Calculated properties

Q: What does rVV10 give for CO2 phase III?
A: The CBM effective mass is 0.71 m_0.